Calculated properties

According to PET-OMat-S+D3(BJ) (machine-learned potential), NiClI in R3m has a lowest q = 0 optical phonon frequency ν$_{opt}$ (minus sign if imaginary) of 111.1 cm^-1.

At the PBE level, YNbMo2 in P2/m (remark: doubtful) shows an average electron speed at the Fermi level of 3.599 10⁵ m/s.

At the LDA level, chalcopyrite NaPN$_{2}$ (-2.4% biaxial strain in (001), no Poisson relaxation) shows an ε$_{∞}$ (isotropic average) of 4.019, a zero-frequency electronic refractive index (directional average) of 2.005 and an optical anisotropy Δn (n$_{e}$ − n$_{o}$) of 0.000.

According to r2SCAN, magnesium mercury zinc sulfide (MgHg$_{3}$Zn$_{2}$S$_{6}$) in P3m1 (uniaxial [0001] strain of -1.5%) has a calculated minimum direct energy gap of 0.727 eV.

At the PBEsol level, GaAl$_{2}$ intermetallic in P$\bar{3}$m1 (-1.2% equibiaxial strain in (0001)) (remark: doubtful: the k-mesh, or the interpolation on it, may be too coarse) shows a V/N of 16.4 Å³/atom.

According to LAK, HfVO4 in I-4m2 (remark: doubtful: it includes the strain energy of another functional's geometry) has an energy relative to the P21/c phase of 33.24 meV atom⁻¹.

According to PET-OMat-S+D3(BJ) (machine-learned potential), beryllium zinc selenide (BeZnSe$_{2}$) in P3m1 (shear strain of +1.5% between the [0001] and [11$\bar{2}$0] directions) has a lowest q = 0 optical phonon frequency ν$_{opt}$ (minus sign if imaginary) of 70.15 cm^-1.

According to GFN1-xTB (tight binding), gallium aluminum arsenide (Ga$_{3}$Al$_{5}$As$_{8}$) in P3m1 (-2.4% equibiaxial strain in (11$\bar{2}$0)) has a V/N of 21.9 Å³/atom.

At the PBE level, lead tantalum oxide (PbTaO$_{3}$) in Pm$\bar{3}$m shows a formation energy per atom of -2.03 eV atom⁻¹.

According to MACE-MPA-0 (machine-learned potential), TaCo2Cu in P3m1 has a lowest q = 0 optical phonon frequency ν$_{opt}$ (minus sign if imaginary) of 56.23 cm^-1.

At the PBE level, hexagonal close-packed zirconium (remark: without LO-TO splitting) shows a maximum zone-center phonon frequency (no LO-TO splitting) of 149 cm^-1.

At the LDA level, cobalt nickel silicide (Co$_{3}$Ni$_{2}$Si$_{10}$) in C2/m shows a lattice constant a of 12.43 Å, a lattice parameter b of 3.748 Å, a unit-cell parameter c of 9.194 Å, a ρ of 5.125 g/cm³, a mean nearest-neighbour (NN) spacing of 2.277 Å and a β (conventional cell) of 119.5 degrees.